NbIrGa5 [P4/mmm] (at 15 GPa) was studied in r²SCAN, where its D(E) averaged from about 0.2 eV below to about 0.2 eV above EF equals 0.404 states/eV per atom. Ag₃TlGa₂Se₆ [C2/m, no. 12] was studied in BEEF-vdW, where its D(E) averaged from about 0.4 eV below to about 0.4 eV above EF equals 0.471 states/eV per atom. Within r²SCAN, Ti2Pt3Ni3 [Pmmm] is found to have a cell volume per atom of 13.3 Å^3/atom. Ni₃Bi [I4/mmm, no. 139] was studied in HSE06 (remark: doubtful: it relaxed to a cell whose proportions differ from the given one's by over 8%), where its heat of formation equals 0.13 eV/atom. Within GGA-PBEsol, MnFe₅Pd₂ [Pmmm, no. 47] is found to have a net magnetic moment μ of 2.21 Bohr magnetons per atom. Within GAM, BaVF₆ [R3̄, no. 148] (remark: doubtful) is found to have a heat of formation of -3.27 eV/atom. Within r²SCAN, Ta₆Co₅Cu [Immm, no. 71] is found to have a D(E) averaged from about 0.4 eV below to about 0.4 eV above EF of 0.443 states/eV per atom, a spin polarisation near the Fermi level of 32.49 % and a max. atomic spin moment ms of 1.646 μB. Within GGA-PBEsol, SrSiF [R3̄m, no. 166] is found to have a computed band-gap energy of 0.34 eV. Within HSE06+D3(BJ), In₃GaSe₃S [R3m, no. 160] (+2.4% shear strain between [11-20] and [0001]) is found to have a computed Eg^dir of 1.285 eV. CuPdAgIn [Pmm2, no. 25] was studied in SevenNet-0 (machine-learned potential), where its K0 equals 107 GPa. Ba₂SnSb₂ [Immm, no. 71] was studied in HSE06 (remark: doubtful: it includes the strain energy of another functional's geometry), where its heat of formation equals -0.89 eV/atom. PbGeAs₂O₈ [C2/m, no. 12] was studied in GGA-PBEsol, where its lowest optical phonon frequency at Γ (imaginary shown as negative) equals -36.48 cm-1, its one-third of the trace of the high-frequency dielectric tensor equals 4.050 and its isotropically averaged refractive index n(λ → ∞) equals 2.013. CaReF₆ [R3̄, no. 148] was studied in GGA-PBEsol, where its computed band-gap energy equals 1.58 eV. Hf₉Co₁₁ [I4/m, no. 87] was studied in MACE-MPA-0 (machine-learned potential), where its lowest optical phonon frequency at Γ (imaginary shown as negative) equals -42.44 cm-1. Within MACE-MPA-0 (machine-learned potential), TiCo₆Ge₆ [P6/mmm, no. 191] (-1% uniaxial strain along [11-20]) is found to have a strain energy of 0.979 meV per atom and a uniaxial normal stress (compression negative) of -2.389 GPa. Sc₄As₃S [Cmmm, no. 65] (on the lattice of Sc4P3S) was studied in GGA-PBEsol, where its computed band-gap energy equals 0.00 eV. Au2Ag3NiIn2 [Amm2] was studied in GGA-PBEsol, where its computed band-gap energy equals 0.00 eV. Within HSE06, PtInPb [P4/nmm, no. 129] (on the lattice of PtAlIn) is found to have a D(E) averaged from about 0.2 eV below to about 0.2 eV above EF of 0.254 states/eV per atom. KScSSe [R3m, no. 160] was studied in TASK, where its electron effective mass equals 0.80 m₀. Within r²SCAN, Cd₂SnZn₂Te₅ [Cc, no. 9] is found to have a total energy with respect to the Imm2-ordered phase of -5.084 meV per atom. TiNbNiAl₅ [P2, no. 3] was studied in PET-OMat-S (machine-learned potential) (remark: without LO-TO splitting), where its highest-frequency Γ mode without LO–TO splitting equals 383 cm-1. HfMnCoRh [F4̄3m, no. 216] was studied in GGA-PBEsol, where its cell volume per atom equals 14.4 Å^3/atom. Within rev-vdW-DF2, Se₂S [P2₁, no. 4] (at 8 GPa) is found to have an electron effective mass of 0.34 m₀. Zr₆OsNi [I4/mmm, no. 139] was studied in MACE-MPA-0 (machine-learned potential), where its heat of formation equals -0.22 eV/atom. Sr₂LaRuO₆ [P1̄, no. 2] was studied in GGA-PBEsol, where its heat of formation equals -2.47 eV/atom. Pt2RhAl3 [P4/mmm] was studied in GGA-PBEsol, where its D(E) averaged from about 0.2 eV below to about 0.2 eV above EF equals 0.384 states/eV per atom, its G_VRH equals 45.81 GPa, its Hill-averaged Young's modulus equals 128.0 GPa, its second-order elastic constant C11 equals 239.6 GPa, its second-order elastic constant C12 equals 178.8 GPa and its second-order elastic constant C13 equals 199.5 GPa. Within GGA-PBEsol, ScPt₆Cd [P4/mmm, no. 123] is found to have a cell volume per atom of 15.6 Å^3/atom. Within PET-OMat-S (machine-learned potential), Mg2Mo4NiRh5 [I4/mmm] (-1% biaxial strain in the (001) plane) is found to have a cell volume per atom of 14.5 Å^3/atom. MoCrW [P-4m2] was studied in PET-OMat-S (machine-learned potential) (remark: without LO-TO splitting), where its highest-frequency Γ mode without LO–TO splitting equals 388 cm-1. ScPtNiGe₂ [I4̄m2, no. 119] was studied in GGA-PBEsol, where its cell volume per atom equals 15.9 Å^3/atom. Within PET-OMAD-S (machine-learned potential), Ba2MgAs2 [Ibam] is found to have a K0 of 37 GPa. Within GGA-PBEsol, HfCr₄Zn₃ [P4/mmm, no. 123] (on the lattice of HfCr4Al3) is found to have a polycrystalline shear wave velocity of 2.827 km s⁻¹ and a Debye temperature ΘD from the average sound velocity of 384.7 K.